First-principles data

| Compound | Symmetry | Case | Functional | Theoretical band gap Eg [eV] |
|---|---|---|---|---|
| Li2CdSiS2Se2 | Cc | +1.5% biaxial strain in the (001) plane, other dimensions held | HSE06 | 2.9 |